An In atom (neighbours O at 2.07, 2.13, 2.14, 2.17 and 2.34 Å; nearest metal Ga at 3.28 Å; 5.01 Å from the defect) at an O vacancy (charge +1; the missing O was bonded to 1 In and 3 Zn; nearest metals Zn at 1.9 Å, Zn at 2.1 Å, In at 2.1 Å, Zn at 2.5 Å and Ga at 3.3 Å) in amorphous InGaZnO4 was studied in LAK on r2SCAN geometries (remark: a learned potential made the glass; it may ionize in a larger cell; this form is never the stable one in HSE06), where its net s spin on the atom (in its PAW sphere) equals 0.005 electrons, its net p spin on the atom (in its PAW sphere) equals 0.001 electrons and its net d spin on the atom (in its PAW sphere) equals 0.000 electrons.